First-principles data

orthorhombic ordered WSe₁.₅Te₀.₅ in Pmm2, #25, antimony on the tellurium site, 1/4 substitution
functional: r2SCAN+rVV10
unit-cell edge length a: 3.354 Å
b: 13.66 Å
c-axis lattice parameter: 5.759 Å
mean dopant-site bond length (CN = 3): 2.752 Å
relative change in volume per atom: 0.046 %

SrSi2-type BaSi₂, germanium on the silicon site, 1/32 substitution
functional: r2SCAN
unit-cell edge length a: 6.744 Å
mean dopant-site bond length (CN = 3): 2.522 Å
relative change in volume per atom: 0.336 %

tetragonal PtFeHf₂Sb₂ in I4̄2d, #122
functional: PBEsol
unit-cell edge length a: 6.190 Å
c-axis lattice parameter: 12.24 Å
crystal density: 12.06 g/cm3
average nearest-neighbor distance: 2.629 Å
minimum distance between any two atoms: 2.599 Å

Co3Si in P63/mmc, Li substituting for Si, 25% Li
functional: r2SCAN
remark: doubtful: the cells may be in different spin or electronic states, so their differences needn't come from the stated change
unit-cell edge length a: 4.912 Å
c-axis lattice parameter: 4.071 Å
mean dopant-site bond length (CN = 12): 2.474 Å
relative change in volume per atom: 4.982 %

tetragonal PtSnO₄ in I4₁md, #109, iron on the platinum site, 25% Fe substitution
functional: r2SCAN
unit-cell edge length a: 6.573 Å
c-axis lattice parameter: 6.349 Å
mean dopant-site bond length (CN = 6): 2.008 Å
relative change in volume per atom: -0.508 %

rhombohedral Sc₈CN₃ in R3̄m, #166, hafnium on the scandium site (next to 3 N), 1/16 substitution
functional: r2SCAN
unit-cell edge length a: 6.500 Å
c-axis lattice parameter: 16.09 Å
mean dopant-site bond length (CN = 3): 2.187 Å
relative change in volume per atom: -0.428 %

cubic NbNa₃Se₄ in I4̄3m, #217
functional: r2SCAN
unit-cell edge length a: 7.458 Å

hexagonal HgCd₂S₃ in P6₃mc, #186, indium on the cadmium site (site 2 of 2), 1/12 substitution
functional: r2SCAN
unit-cell edge length a: 4.201 Å
c-axis lattice parameter: 20.33 Å
mean dopant-site bond length (CN = 4): 2.517 Å
relative change in volume per atom: 1.091 %

trigonal AlGa₅P₂As₄ in P3m1, #156
functional: r2SCAN
unit-cell edge length a: 3.945 Å
c-axis lattice parameter: 19.52 Å

trigonal Zn₃MgS₂Te₂ in P3m1, #156, gallium on the magnesium site (next to 3 S and 1 Te), 1/6 substitution
functional: r2SCAN
unit-cell edge length a: 4.125 Å
c-axis lattice parameter: 27.07 Å
mean dopant-site bond length (CN = 4): 2.592 Å
relative change in volume per atom: 0.284 %

Cu6Zn in R-3, Cd substituting for Zn, 1 in 4
functional: r2SCAN
unit-cell edge length a: 6.799 Å
c-axis lattice parameter: 6.266 Å
mean dopant-site bond length (CN = 12): 2.627 Å
relative change in volume per atom: 2.027 %

hexagonal LuLa₃BeS₇ in P6₃, #173, antimony on the sulfur site (site 1 of 3), 1/14 substitution
functional: r2SCAN
unit-cell edge length a: 10.34 Å
c-axis lattice parameter: 6.352 Å
mean distance between the dopant and the closest atom: 2.375 Å
relative change in volume per atom: 3.575 %